Calculated properties

We ran r2SCAN ΔSCF on r2SCAN+rVV10 geometries on a Ru atom (in O4Ru; bonded to 4 O) of reacted RuO4 (inserted into a surface Si-Si bond) on unpassivated silicon (100) in the p(2×2) tilted-dimer structure (at a coverage of 0.85/nm²) (remark: not checked against measurements; other products may be lower; about the mean of a spin-split line; less sure for a transition metal in a compound) and found that its initial-state part of the Ru 3d5/2 shift (relative to Ru bonded to 4 O in gaseous RuO4) is -5.74 eV.